{"compound": "YTaN₂O", "space_group": "Pmc2₁", "system": "under 10 GPa", "method": "GGA-PBEsol", "volume [Å³/atom]": 11.8}
{"compound": "C₇H₅As", "space_group": "Pc", "method": "HSE06+D3", "computed smallest direct gap [eV]": 3.736}
{"compound": "ZnFeCr₃AlSe₈", "space_group": "R3m", "method": "vdW-DF2", "remark": "not the ground state; doubtful: it includes the strain energy of another functional's geometry", "energy of formation [eV/atom]": -0.53}
{"compound": "InGaAl4Se6", "space_group": "Cm", "system": "+2.25% shear strain between [010] and [001]", "method": "BLYP+D3", "hole mass (harmonic mean over directions) [m_e]": 1.299}